Calculations on a vacancy of N next to interstitial H in wurtzite AlN in P63mc (charge -2, atom: Al with 3 N at 1.92 to 1.97 Å, 1.9 Å from the defect) with r²SCAN ΔSCF (remark: such values missed their lab check, which had only other elements) yield a binding-energy shift of the Al 2p photoemission peak from its position in the defect-free material of -1.87 eV, an initial-state contribution to the Al 2p core-level shift relative to the perfect crystal of -1.32 eV and a final-state contribution to the Al 2p core-level shift relative to the perfect crystal of -0.55 eV.
Calculations on an O monovacancy (VO) in α-Al2O3 in No. 167 (charge -2, atom: Al with 3 O at 1.97 to 2.16 Å and 2 Al at 2.48 Å, 1.1 Å from the defect) with r²SCAN ΔSCF (remark: such values missed their lab check, which had only other elements) yield a binding-energy shift of the Al 2p photoemission peak from its position in the defect-free material of -3.15 eV, an initial-state contribution to the Al 2p core-level shift relative to the perfect crystal of -2.27 eV and a final-state contribution to the Al 2p core-level shift relative to the perfect crystal of -0.88 eV.